DFT results

We ran DFT (r2SCAN) on the (0001) facet of LaThB4C2 (R-3m) and found that its E_surf is 1.43 J/m². When La2Zr2O5SeS (Cmcm) is calculated with DFT (r2SCAN), the theoretical energy gap is 2.39 eV. We ran r²SCAN+rVV10 on the (1 0 1) facet of Li2ZnSiSe4 (I-42m) (against: water) (remark: about 1.9 eV less on a face of like energy) and found that its semilocal ionization energy is 6.00 eV and its electron affinity at the semilocal level is 3.73 eV. When NbV7F16 (Immm) is calculated with r²SCAN+U, the E_f is -2.90 eV per atom. When Bi2Th2O7 (Fd-3m) is calculated with DFT (r2SCAN), the magnetic moment is 0.00 Bohr magnetons per atom. We ran DFT (r2SCAN) on ordered Hf2IrPdSnSb0.5As0.5 (C2) and found that its crystallographic density D_x is 11.78 g/cm^3, its signed distance to the hull of all other phases (positive above) is 20 meV/atom and its cohesive energy of the solid is 5.88 eV per atom. When LiMn2Si2Te6 (R-3) is calculated with DFT (r2SCAN), the rigidity modulus is 14 GPa and the Young's modulus is 35 GPa. When RbLa3In2Te3 (P3m1) is calculated with r²SCAN+rVV10, the bulk modulus B_0 is 40 GPa. We ran hybrid DFT (HSE06) on PrAg3Se3 (P-31m) (remark: 4f levels left out) and found that its theoretical direct gap E_g^dir is 1.60 eV and its theoretical band-gap energy (incl. SOC) is 1.49 eV. When Cs2CuAlCl6 (P-1) is calculated with hybrid DFT (HSE06), the magnetic moment is 0.00 Bohr magnetons per atom. We ran DFT (r2SCAN) on HfTaC (P3m1) (remark: the magnetic order is undecided) and found that its magnetic moment is 0.12 Bohr magnetons per atom. We ran DFT (r2SCAN) on AlBO3 (aluminum orthoborate) (C2/c) and found that its magnetic moment is 0.00 Bohr magnetons per atom.